Calculated properties

ordered ZnTe0.25S0.75 [P-43m]
functional: DFT (PBE)
energy of mixing from ZnTe and ZnS in the F-43m structure: 50.42 meV/atom